First-principles data

O₆RuSr₂Ti (space group Fm-3m, No. 225) by TM (remark: doubtful: the cell and its end members may not have kept one structure) → energy of mixing ΔE_mix (reference states: SrTiO₃ and SrRuO₃, both in space group Pm-3m) -29.28 meV/atom